[MS-B86bl] TaZrB4 (Immm, no. 71): mean density of states in a window of roughly ±0.2 eV centred on EF = 0.234 states/eV per atom
[MACE-MPA-0 (machine-learned potential)] Al3CuNi2 (P-3m1, no. 164): polycrystalline shear modulus in the Voigt-Reuss-Hill approximation = 57.19 GPa, E_Hill = 153.1 GPa, elastic modulus C11 = 270.2 GPa, elastic modulus C12 = 116.2 GPa, elastic modulus C13 = 87.81 GPa, elastic modulus C33 = 299.7 GPa
[HSE06] Sn2ZnZr (P4/mmm, no. 123): elastic modulus C13 = 71.41 GPa, elastic modulus C33 = 128.2 GPa, elastic modulus C44 = 35.51 GPa, ν (Hill average) = 0.402
[r2SCAN0] ordered Al1.5Ga0.5SiO5 (Pnn2, no. 34): calculated smallest direct gap = 7.580 eV